Calculated properties

F2Mn (space group Fd-3m, #227) by r2SCAN+U → calculated density 1.60 g/cm³; vs measured: F2Mn (P42/mnm): density = 4 g/cm³
Ba2LaNiO5 (space group Ima2, #46) by r2SCAN+U → calculated density 6.32 g/cm³, energy above the lowest-energy combination of other phases 15 meV per atom